First-principles data

Q: What does PBEsol give for ruthenium diselenide (RuSe2) in Pnnm (-2.4% uniaxial strain parallel to [010])?
A: The strain-induced change in total energy is 10.38 meV atom⁻¹ and the uniaxial stress (tension positive) is -7.674 GPa.

Q: What does LDA give for ordered Sn0.125Si0.375Ge0.5 in Amm2 (ε_biax = -3% in the (010) plane)?
A: The strain-induced change in total energy is 20.38 meV atom⁻¹ and the half-trace of the in-plane stress tensor (compression negative) is -4.081 GPa.

Task: estimate the PBE result for Ga2InScO6 in R3 (ε_biax = +1% in the (0001) plane).
Answer: strain-induced change in total energy 2.353 meV atom⁻¹ and half-trace of the in-plane stress tensor (compression negative) 3.564 GPa

Task: estimate the Tersoff (force field) result for GeSi5 in P3m1 (ε_biax = +0.75% in the (0001) plane).
Answer: strain-induced change in total energy 1.486 meV atom⁻¹ and half-trace of the in-plane stress tensor (compression negative) 1.540 GPa

Q: What does PBE+D3(BJ) give for 3R-tungsten disulfide (+2.4% shear deformation between [1-100] and [0001])?
A: The strain-induced change in total energy is 0.775 meV atom⁻¹ and the τ is 0.615 GPa.

Q: What does PET-OMat-S (machine-learned potential) give for wurtzite zinc sulphide (-3.6% biaxial strain parallel to (11-20), zero out-of-plane strain)?
A: The strain-induced change in total energy is 29.17 meV atom⁻¹ and the half-trace of the in-plane stress tensor (compression negative) is -6.792 GPa.

Task: estimate the LDA result for Ge2BiGaTe5 in P3m1 (ε_biax = -3% in the (0001) plane).
Answer: strain-induced change in total energy 12.57 meV atom⁻¹ and half-trace of the in-plane stress tensor (compression negative) -2.527 GPa

Task: estimate the PBEsol result for ordered In0.2Ga0.8As in I-4m2 (ε_biax = -2% in the (110) plane).
Answer: strain-induced change in total energy 6.724 meV atom⁻¹ and half-trace of the in-plane stress tensor (compression negative) -2.254 GPa